{"formula": "triclinic ordered SrTe0.75Se1.25", "sg": "P1, No. 1", "xc": "MACE-MPA-0 (machine-learned potential)", "ΘD (elastic) [K]": 155.4}
{"formula": "monoclinic Mn3Co2", "sg": "C2/c, No. 15", "xc": "DFT-r2SCAN", "ΘD (elastic) [K]": 629.4}
{"formula": "rhombohedral ordered K0.5Li0.5NbO3", "sg": "R3, No. 146", "xc": "optB88-vdW", "ΘD (elastic) [K]": 363.5}
{"formula": "hexagonal MgSc6Sn", "sg": "P-6m2, No. 187", "xc": "DFT-PBEsol", "ΘD (elastic) [K]": 367.8}
{"formula": "monoclinic LaAgCu", "sg": "C2/m, No. 12", "xc": "DFT-PBEsol", "ΘD (elastic) [K]": 175.5}
{"formula": "Ba3Mg6CuAg2In3", "sg": "Fmm2", "xc": "PET-OMAD-S (machine-learned potential)", "ΘD (elastic) [K]": 154.4}
{"formula": "tetragonal Na5HCl4", "sg": "I4/mmm, No. 139", "xc": "DFT-PBEsol", "ΘD (elastic) [K]": 329.3}
{"formula": "cubic Hg3PbTe4", "sg": "Pm-3m, No. 221", "xc": "DFT-r2SCAN", "ΘD (elastic) [K]": 144.1}
{"formula": "Sr2Au3Al", "sg": "Pmm2", "xc": "DFT-PBEsol", "ΘD (elastic) [K]": 165.4}
{"formula": "monoclinic Ta3Mo8", "sg": "C2/m, No. 12", "xc": "DFT-PBEsol", "ΘD (elastic) [K]": 404.5}
{"formula": "tetragonal ZrTiCoPd", "sg": "P4mm, No. 99", "xc": "DFT-PBEsol", "ΘD (elastic) [K]": 309.4}
{"formula": "triclinic CuTaVO6", "sg": "P1, No. 1", "xc": "PET-OMat-S (machine-learned potential)", "remark": "not the ground state", "ΘD (elastic) [K]": 411.2}